Simulation summary

An O atom (bonded to 1 In and 2 Ga; 3.09 Å from the defect) at an O vacancy (charge +2; the missing O was bonded to 1 In and 2 Ga; nearest metals Ga at 2.1 Å, In at 2.2 Å, Ga at 2.6 Å, Ga at 2.8 Å and In at 3.6 Å) in amorphous In-Ga-O with In:Ga = 2:1 was studied in r2SCAN (remark: such values missed their lab check; a learned potential made the glass; includes a lasting rearrangement of the glass), where its oxygen-17 quadrupolar coupling C_Q equals 6.09 MHz and its electric field gradient asymmetry parameter equals 0.25.
An O atom (bonded to 3 In and 1 Zn at 2.04 to 2.41 Å) in amorphous In-Zn oxide (In:Zn = 2:1) (defect-free, quenched sample 4) was studied in LAK on r²SCAN geometries (remark: such values missed their lab check; a learned potential made the glass), where its oxygen-17 quadrupolar coupling C_Q equals 3.94 MHz.
An O atom (bonded to 3 Ga; 2.62 Å from the defect) at an O vacancy holding one H (charge -1; as H on metal; the missing O was bonded to 2 Ga and 1 Zn; nearest metals Zn at 1.8 Å, Ga at 1.8 Å, Ga at 2.4 Å, Ga at 3.0 Å and Ga at 3.2 Å) in amorphous Ga-Zn-O with Ga:Zn = 2:1 was studied in HSE06 on r²SCAN geometries (remark: such values missed their lab check; a learned potential made the glass; it may ionize in a larger cell; metals trap two of the electrons), where its oxygen-17 quadrupolar coupling C_Q equals 5.49 MHz.
Within LAK on r²SCAN geometries, an O atom (bonded to 3 In and 1 Zn; 3.88 Å from the defect) at an O vacancy holding one H (charge +1; as H on metal; the missing O was bonded to 2 In and 1 Ga; nearest metals Ga at 1.8 Å, In at 2.2 Å, In at 2.3 Å, In at 3.6 Å and Ga at 3.7 Å) in non-crystalline In–Ga–Zn oxide with [In]:[Ga]:[Zn] = 3:2:1 (remark: such values missed their lab check; a learned potential made the glass) is found to have an oxygen-17 quadrupolar coupling C_Q of 3.48 MHz.
Within LAK on r²SCAN geometries, an O atom (bonded to 3 Ga; 2.64 Å from the defect) at an O vacancy (charge +2; the missing O was bonded to 3 Ga; nearest metals Ga at 1.6 Å, Ga at 2.5 Å, Ga at 2.7 Å, Ga at 3.2 Å and Ga at 3.3 Å) in amorphous Ga2O3 (remark: such values missed their lab check; a learned potential made the glass) is found to have an oxygen-17 quadrupolar coupling C_Q of 6.37 MHz.
An O atom (bonded to 1 In, 2 Ga and 1 Zn at 1.88 to 2.29 Å) in non-crystalline In–Ga–Zn oxide with [In]:[Ga]:[Zn] = 1:4:1 (defect-free, quenched sample 5) was studied in LAK on r²SCAN geometries (remark: such values missed their lab check; a learned potential made the glass), where its oxygen-17 quadrupolar coupling C_Q equals -3.96 MHz.
Within HSE06 on r²SCAN geometries, an O atom (bonded to 3 Ga; 3.12 Å from the defect) at an O vacancy with one H 3.9 Å away (charge +1; as H on metal; the missing O was bonded to 3 Ga; the metals nearest to the vacant site are Ga at 1.8 Å, Ga at 2.1 Å, Ga at 2.4 Å, Ga at 2.9 Å and Ga at 3.2 Å) in amorphous Ga-Zn oxide (Ga:Zn = 5:1) (remark: such values missed their lab check; a learned potential made the glass) is found to have an oxygen-17 quadrupolar coupling C_Q of 6.00 MHz.
An O atom (bonded to 2 In and 1 Ga at 1.79 to 2.19 Å) in non-crystalline In–Ga–Zn oxide with [In]:[Ga]:[Zn] = 2:3:1 (defect-free, quenched sample 7) was studied in r²SCAN with semicore states (remark: such values missed their lab check; a learned potential made the glass), where its oxygen-17 quadrupolar coupling C_Q equals 6.20 MHz.